DFT results

With MACE-MPA-0 (machine-learned potential), we obtain for Zr substituting for Nb in NbRu2Al in Fm-3m (1 in 8) a substitution energy of -0.3 eV.

Calculations on MoWC in Pca21, No. 29 with PET-MAD-S 1.6 (machine-learned potential) yield an average volume per atom of 12 Å^3/atom.

Calculations on an Au(Ni) center in ordered PdNiGe0.5Si0.5 in P4mm, No. 99 (1 in every 8 substituted) with r²SCAN yield an average DOS within approximately ±0.4 eV of the Fermi level of 0.294 states/eV per atom.

Calculations on a Ti(Mn) center (8-fold site) in Fe5MnGe3 in P-31m, No. 162 (1 in every 4 substituted) with PBEsol (remark: doubtful) yield a substitution energy of -0.5 eV.

With HSE06, we obtain for MnMoNbTa(110) in P4mm, No. 99 (8.8 Å slab) a theoretical energy band gap of 0.0 eV.

With HSE06, we obtain for O substituting for C (site 1 of 5) in SiC in P3m1 (1 in 35) a cell parameter a of 3.069 Å, a cell parameter along the c axis of 12.62 Å, an average nearest-neighbor distance at the 4-coordinate dopant site of 2.049 Å and a ΔV/V (per-atom volumes) of 0.142 %.

Calculations on a neutral Nb vacancy in D022 NbAl3 in I4/mmm (36-atom cell, Nb-rich) with MACE-MPA-0 (machine-learned potential) yield an E_f of 2.7 eV.

With PBEsol, we obtain for ordered Ta0.25Nb0.75P in Cm, No. 8 an average DOS within approximately ±0.4 eV of the Fermi level of 0.510 states/eV per atom and a ΔH_mix relative to TaP (Cmcm) and NbP (Cmcm) of -0.633 meV per atom.